LiScO₂ (lithium scandium oxide) (I4₁/amd) by HSE06 → calculated electronic band gap 5.76 eV
Ru-Zn-Sn compound Ru₅ZnSn₄ (P4/mmm) by r2SCAN → magnetic moment per atom 0.00 μB/atom
HgZn₂Se₃ (mercury zinc selenide) (Cc), N substitutional on Se by the study of a defect (r²SCAN+rVV10, against HSE06's band edges) → ΔEf of the defect at midgap under optimal growth conditions for its formation 3.14 eV, defect formation energy E_f (most stable site, EF at mid-gap, growth conditions favoring the defect) 3.14 eV
As2Se2S (C2/m), (401) surface by r²SCAN+rVV10 → specific surface energy 0.21 J/m2